## Mg4LaIr2 intermetallic (No. 136), (100) surface, 4.2 Å thick film
BEEF-vdW results
density of states within about 0.2 eV of the Fermi energy: 0.631 states/eV per atom

## Ca2YAg (P4mm), (110) surface, 12.9 Å film
optB88-vdW results
remark: doubtful
density of states within about 0.2 eV of the Fermi energy: 1.140 states/eV per atom

## CaMnIrGe2 (I-4m2), (100) surface, 6.0 Å film
r2SCAN+rVV10 results
density of states within about 0.2 eV of the Fermi energy: 0.430 states/eV per atom
degree of spin polarisation around EF: -3.07 %
maximum site-projected spin moment: 3.749 μ_B

## cubic ZrAl3(111) surface, 7.1 Å thick film
r2SCAN results
density of states within about 0.2 eV of the Fermi energy: 0.447 states/eV per atom

## Y3Fe2B2N3(100) surface (No. 139), 3.4 Å thick film
r2SCAN results
density of states within about 0.2 eV of the Fermi energy: 0.423 states/eV per atom
maximum site-projected spin moment: 2.452 μ_B

## Au5Ag4Zn intermetallic (No. 123)
vdW-DF3-opt1 results
density of states within about 0.2 eV of the Fermi energy: 0.255 states/eV per atom

## CoAg2Cu2 intermetallic (No. 139), (001) surface, 9.0 Å thick film
PBEsol results
density of states within about 0.2 eV of the Fermi energy: 0.813 states/eV per atom
degree of spin polarisation around EF: -63.60 %
maximum site-projected spin moment: 1.564 μ_B

## Rb2CoF4 (rubidium cobalt fluoride) (No. 139), (001) surface, 6.8 Å thick film
PBEsol results
density of states within about 0.2 eV of the Fermi energy: 0.756 states/eV per atom
degree of spin polarisation around EF: -100 %
maximum site-projected spin moment: 2.611 μ_B